Simulation summary

We ran HSE06 on an interstitial C atom close to the interface between SiO<sub>2</sub> and 4H-SiC(1-100) (in amorphous SiO<sub>2</sub>, 1.0 Å from interface 2, coordinated by 1 C and 3 Si in charge state +2 and by 1 C and 2 Si in charge state -2) (remark: one site in one model; includes a wider rearrangement of the stack; the defect moves or rebonds away from this site; not converged with the cell's size; its depth differs with its charge; this method missed its lab check) and found that its spacing of the (q/q−1) and (q+1/q) charge transition levels, U_eff = ε(q/q−1) − ε(q+1/q), at q = +1 is -0.40 eV and its spacing of the (q/q−1) and (q+1/q) charge transition levels, U_eff = ε(q/q−1) − ε(q+1/q), at q = -1 is -0.21 eV.

We ran HSE06 on a vacant Si site near the boundary between Si<sub>4</sub>O<sub>5</sub>N<sub>2</sub> and a Si(001) substrate (5.1 Å on the Si side of interface 1, site bonded to 4 Si atoms) (remark: one site in one model; a nearby site is lower; a lower state of another sort isn't counted; this method missed its lab check) and found that its spacing of the (q/q−1) and (q+1/q) charge transition levels, U_eff = ε(q/q−1) − ε(q+1/q), at q = -1 is 0.10 eV.

We ran HSE06 on substitutional N on an O site near the amorphous Al<sub>2</sub>O<sub>3</sub>/amorphous InGaZn<sub>4</sub>O<sub>7</sub> interface (mixed Al/Zn coordination (2 Al, 1 Zn), 0.8 Å inside a-Al<sub>2</sub>O<sub>3</sub> from interface 1) (remark: one site in one model; this method missed its lab check) and found that its spacing of the (q/q−1) and (q+1/q) charge transition levels, U_eff = ε(q/q−1) − ε(q+1/q), at q = 0 is 1.79 eV.

When V_O defect in the interface region of a-La<sub>2</sub>O<sub>3</sub> on a-HfO<sub>2</sub> (4-coordinated site (all La) in amorphous La<sub>2</sub>O<sub>3</sub>, 4.5 Å away from interface 2) is calculated with HSE06 (remark: one site in one model; not converged with the cell's size; a lower structure may be missing; this method missed its lab check), the spacing of the (q/q−1) and (q+1/q) charge transition levels, U_eff = ε(q/q−1) − ε(q+1/q), at q = +1 is 0.86 eV.